First-principles data

Crystal, Space group, Theory, Remark, Formation energy [eV per atom]
Mo2ZrSnS8, P2/m, rev-vdW-DF2, -, -0.9
orthorhombic MnFeCo3Ni3, Cccm, PBEsol, -, 0.0
tetragonal TiMnFe2Ir2Al2, P-4m2, mBEEF, doubtful: it includes the strain energy of another functional's geometry, -0.6
Ti4CoNi3Si4, Pm, MACE-MPA-0 (machine-learned potential), -, -0.8